Computed values

- CoPt2W (Cmcm, no. 63): PBEsol magnetic moment per atom 0.1 μB per atom
- Al5PdCo2Ir2 (C2/m, no. 12): MS1 (remark: doubtful: it includes the strain energy of another functional's geometry) heat of formation -0.9 eV/atom
- Ag2MgBaP2O8 (P-3, no. 147): SevenNet-0 (machine-learned potential) V/N 13 Å3/atom
- Ga4Te2SeS (Pm, no. 6): rev-vdW-DF2 V/N 27 Å3/atom